clean Cu(111), triethylaluminium adsorbed on a full inhibitor layer of aniline (bound by aniline → C6H6N* + ½ H2; 5.4 per nm²), less one molecule per cell,, 1.48 nm² surface unit cell, gas-phase pressure of 10 Pa
functional: transition-state theory on rev-vdW-DF2//r²SCAN+rVV10
remark: not checked against measurements; with estimated vibrations
log10 of the equilibrium fractional coverage of the molecular (non-dissociated) precursor state at 250 °C, ignoring its reactions: -8.2

amorphous HfO$_{2}$ surface with an OH density of 6.7 nm⁻², tris(methylcyclopentadienyl)yttrium adsorbed on a full inhibitor layer of butanethiol (bound by BuSH + OH* → C4H9S* + H2O; 3.3 per nm²), less one molecule per cell,, 1.19 nm² surface unit cell, gas-phase pressure of 10 Pa
functional: transition-state theory on ωB97M-V//r²SCAN+rVV10
remark: not checked against measurements; one patch of a glass that a learned potential made; with estimated vibrations
log10 of the equilibrium fractional coverage of the molecular (non-dissociated) precursor state at 250 °C, ignoring its reactions: -0.3